{"compound": "CrO₃Si", "space_group": "C2/c, no. 15", "method": "r²SCAN+U shifted to the HSE06 gap", "n_∞": 1.74, "ε_inf": 3.01, "refractive index at 589 nm": 1.76, "Δn (long-wavelength limit)": 0.054, "optical birefringence at 589 nm": 0.054, "direct-transition absorption onset at α = 1 × 10⁴ cm⁻¹ [eV]": 2.73}
{"compound": "KNa₂Sb", "space_group": "Fm3̄m, no. 225", "method": "r²SCAN+rVV10 shifted to the HSE06 gap", "n_∞": 2.69, "ε_inf": 7.23, "refractive index at 589 nm": 3.25, "direct-transition absorption onset at α = 1 × 10⁴ cm⁻¹ [eV]": 1.54, "calculated absorption onset relative to the band gap [eV]": 0.04, "direct-transition absorption onset at α = 10 × 10⁴ cm⁻¹ [eV]": 2.61}